Formula, System, Method, Remark, Result
Co substituting for Al at the Σ5 (210)[001] symmetric tilt grain boundary in NiAl with the CsCl structure, "substitutional at the most compressed Al site, one solute per 0.73 nm²", r2SCAN, not checked against measurements, segregation energy relative to a substitutional site in bulk NiAl (negative = favorable segregation) -0.11 eV
(-111)-oriented monoclinic ZrO2 after surface hydroxylation (4.5 × 10¹⁴ OH/cm² in bridging sites), "surface Zr atom (bonded to 6 O, and to N of the adsorbate; 1.5 Å below the adsorbate-free surface's top heavy atom) beside the adsorbed product of the step O-Hf(NMe2)3* + H2O → O-Hf(NMe2)2(OH)* + HNMe2 (earlier: Hf(NMe2)4 binds at O-H and loses NMe2 as HNMe2), surface concentration Γ = 0.75 nm⁻²", r2SCAN ΔSCF on r2SCAN+rVV10 geometries, "its lab check passed, but had no case like this; its calibration, in a metal, may not carry over; the product may have lower forms; less sure for a transition metal in a compound", "Zr 3d5/2 binding energy (referenced to the vacuum level of the adsorbate-free surface, calibrated to one measured line) 186.03 eV"